HSE predicts that Ca3MgSn2 (Ibam) has a calculated smallest direct gap of 0.60 eV, a calculated band gap with SOC of 0.44 eV and a calculated direct band gap with SOC of 0.54 eV.